Q: What does G0W0@ωB97X-D3(BJ)//ωB97X-D3(BJ) give for gaseous ZnBr2 (name: zinc dibromide) (remark: not checked against measurements)?
A: The binding energy of occupied level 2 (counted from the highest, with levels of like energy grouped) is 11.4 eV, the binding energy of occupied level 3 (counted from the highest, with levels of like energy grouped) is 12.1 eV, the binding energy of occupied level 4 (counted from the highest, with levels of like energy grouped) is 13.4 eV, the binding energy of occupied level 5 (counted from the highest, with levels of like energy grouped) is 18.7 eV, the binding energy of occupied level 6 (counted from the highest, with levels of like energy grouped) is 18.8 eV and the binding energy of occupied level 7 (counted from the highest, with levels of like energy grouped) is 24.1 eV.

Q: What does G0W0@ωB97X-D3(BJ)//ωB97X-D3(BJ) give for gaseous InMe2(SMe) (name: (methanethiolato)dimethylindium) (remark: not checked against measurements)?
A: The binding energy of occupied level 2 (counted from the highest, with levels of like energy grouped) is 9.2 eV, the binding energy of occupied level 3 (counted from the highest, with levels of like energy grouped) is 9.7 eV, the binding energy of occupied level 4 (counted from the highest, with levels of like energy grouped) is 11.9 eV, the binding energy of occupied level 5 (counted from the highest, with levels of like energy grouped) is 13.2 eV, the binding energy of occupied level 6 (counted from the highest, with levels of like energy grouped) is 13.9 eV and the binding energy of occupied level 7 (counted from the highest, with levels of like energy grouped) is 14.7 eV.

Task: estimate the G0W0@ωB97X-D3(BJ)//ωB97X-D3(BJ) result for gaseous TeO2F2 (name: difluorodioxotellurium) (remark: not checked against measurements).
Answer: binding energy of occupied level 2 (counted from the highest, with levels of like energy grouped) 13.7 eV, binding energy of occupied level 3 (counted from the highest, with levels of like energy grouped) 14.8 eV, binding energy of occupied level 4 (counted from the highest, with levels of like energy grouped) 16.6 eV, binding energy of occupied level 5 (counted from the highest, with levels of like energy grouped) 16.7 eV, binding energy of occupied level 6 (counted from the highest, with levels of like energy grouped) 17.1 eV and binding energy of occupied level 7 (counted from the highest, with levels of like energy grouped) 17.8 eV